Calculated properties

amorphous indium gallium zinc oxide with an atomic ratio of In:Ga:Zn = 3:1:1, melt-quench model no. 6, without defects by LAK ΔSCF on r2SCAN geometries (remark: such values missed their lab check; a learned potential made the glass) -> change in the mean binding-energy difference O 1s less In 3d (relative to crystalline In2O3) -0.01 eV, change in the mean binding-energy difference O 1s less Ga 2p (relative to crystalline β-Ga2O3) -0.38 eV, change in the mean binding-energy difference O 1s less Zn 2p (relative to crystalline ZnO) -0.34 eV
amorphous ternary oxide containing indium and zinc in a mole ratio of 2 to 1, melt-quench model no. 4, without defects by LAK ΔSCF on r2SCAN geometries (remark: such values missed their lab check; a learned potential made the glass) -> change in the mean binding-energy difference O 1s less In 3d (relative to crystalline In2O3) -0.19 eV, change in the mean binding-energy difference O 1s less Zn 2p (relative to crystalline ZnO) -0.57 eV
amorphous In-Ga-Zn oxide (In:Ga:Zn = 3:2:1), defect-free, quenched sample 5 by LAK ΔSCF on r2SCAN geometries (remark: such values missed their lab check; a learned potential made the glass) -> change in the mean binding-energy difference O 1s less In 3d (relative to crystalline In2O3) 0.10 eV, change in the mean binding-energy difference O 1s less Ga 2p (relative to crystalline β-Ga2O3) -0.32 eV, change in the mean binding-energy difference O 1s less Zn 2p (relative to crystalline ZnO) -0.36 eV
amorphous indium gallium zinc oxide with an atomic ratio of In:Ga:Zn = 5:1:3, melt-quench model no. 6, without defects by LAK ΔSCF on r2SCAN geometries (remark: such values missed their lab check; a learned potential made the glass) -> change in the mean binding-energy difference O 1s less In 3d (relative to crystalline In2O3) -0.04 eV, change in the mean binding-energy difference O 1s less Ga 2p (relative to crystalline β-Ga2O3) -0.37 eV, change in the mean binding-energy difference O 1s less Zn 2p (relative to crystalline ZnO) -0.40 eV
amorphous ternary oxide containing indium and gallium in a mole ratio of 1 to 2, defect-free by r2SCAN ΔSCF (remark: such values missed their lab check; a learned potential made the glass) -> change in the mean binding-energy difference O 1s less In 3d (relative to crystalline In2O3, highest of 8 quenched samples) 0.31 eV, scatter (1σ) of the change in the mean binding-energy difference O 1s less In 3d (over 8 quenched samples) 0.09 eV